Simulation summary

Re replacing Ga (ReGa) in GaN (q = 0) was studied in r2SCAN (remark: such values missed their lab check), where its initial-state N 1s core-level binding-energy shift relative to the perfect crystal, averaged over 3 atoms 2.0 Å from the defect center equals 0.20 eV, its initial-state N 1s core-level binding energy shift relative to the pristine crystal for an atom 2.1 Å from the defect center equals 0.14 eV and its initial-state N 1s core-level binding energy shift relative to the pristine crystal for an atom 3.0 Å from the defect center equals 0.23 eV.
Within r2SCAN, P on Si's site next to P on Si's site in Si2N2O [Cmc21] (charge -2) (remark: such values missed their lab check) is found to have an initial-state N 1s core-level binding energy shift relative to the pristine crystal for an atom 1.5 Å from the defect center of -2.51 eV, an initial-state O 1s core-level binding energy shift relative to the pristine crystal for an atom 1.8 Å from the defect center of -1.76 eV, an initial-state N 1s core-level binding energy shift relative to the pristine crystal for an atom 1.9 Å from the defect center of -1.74 eV, an initial-state N 1s core-level binding energy shift relative to the pristine crystal for an atom 2.1 Å from the defect center of -3.79 eV, an initial-state Si 2p core-level binding energy shift relative to the pristine crystal for an atom 2.5 Å from the defect center of -1.56 eV and an initial-state Si 2p core-level binding energy shift relative to the pristine crystal for an atom 2.8 Å from the defect center of -1.56 eV.
S replacing N complexed with C replacing N (SN–CN) in AlN (q = 0) was studied in r2SCAN (remark: such values missed their lab check), where its N 1s binding energy shift from the defect-free crystal in the initial-state approximation, for one atom 3.9 Å from the defect centre (lower value of 2 site types at this distance) equals -0.24 eV, its initial-state N 1s core-level binding energy shift relative to the pristine crystal for an atom 3.9 Å from the defect center (higher value of 2 inequivalent site types at that distance) equals 0.05 eV, its N 1s BE(defective) − BE(pristine), initial state only, 2-atom mean for the lower-valued of 2 kinds of site at 4.5 Å from the defect centre equals -0.28 eV, its average initial-state N 1s core-level shift (CLS, binding-energy scale) from pristine bulk for 2 atoms in the shell 4.5 Å from the defect center, higher in value of the shell's 2 environments equals 0.07 eV and its initial-state N 1s core-level binding energy shift relative to the pristine crystal for an atom 6.3 Å from the defect center equals 0.38 eV.
S replacing N complexed with S replacing N (SN–SN) in c-BN (q = 0) was studied in r2SCAN (remark: such values missed their lab check), where its N 1s binding energy shift from the defect-free crystal in the initial-state approximation, for one atom 2.3 Å from the defect centre (lower value of 2 site types at this distance) equals -0.51 eV, its average initial-state N 1s core-level shift (CLS, binding-energy scale) from pristine bulk for 2 atoms in the shell 2.3 Å from the defect center, higher in value of the shell's 2 environments equals 0.51 eV, its N 1s binding energy shift from the defect-free crystal in the initial-state approximation, for one atom 2.9 Å from the defect centre (lower value of 2 site types at this distance) equals 0.32 eV, its initial-state N 1s core-level binding energy shift relative to the pristine crystal for an atom 2.9 Å from the defect center (higher value of 2 inequivalent site types at that distance) equals 0.40 eV, its initial-state N 1s core-level binding energy shift relative to pristine bulk for an atom 3.4 Å from the defect center (3rd highest value among 3 inequivalent site types at that distance) equals 0.00 eV and its ΔE_B(N 1s) relative to the perfect crystal (initial state, mean of 2 atoms 3.4 Å from the defect centre, 2nd highest value among 3 kinds of site there) equals 0.20 eV.